Computed values

[B2GP-PLYP-D3(BJ)//ωB97X-D3(BJ)] gaseous Mo(MeCp)2, name: bis(methylcyclopentadienyl)molybdenum (remark: not checked against measurements): vertical electron affinity EA_v = 0.43 eV, adiabatic EA = 0.70 eV, vertical electron detachment energy of the anion = 0.84 eV
[ωB97M-V//ωB97X-D3(BJ)] gaseous RuO2(OH)2, name: dihydroxodioxoruthenium (remark: not checked against measurements; unsure, as CCSD(T) disagrees): vertical electron affinity EA_v = 2.20 eV, vertical electron detachment energy of the anion = 3.00 eV
[ωB97M-V//ωB97X-D3(BJ)] gaseous BHBr2, name: dibromoborane (remark: not checked against measurements): vertical electron affinity EA_v = 0.10 eV, adiabatic EA = 0.49 eV, vertical electron detachment energy of the anion = 1.43 eV
[ωB97M-V//ωB97X-D3(BJ)] gaseous W(CO)5(NH3), name: amminepentacarbonyltungsten (remark: not checked against measurements): vertical electron affinity EA_v = 0.52 eV, adiabatic EA = 0.69 eV, vertical electron detachment energy of the anion = 0.79 eV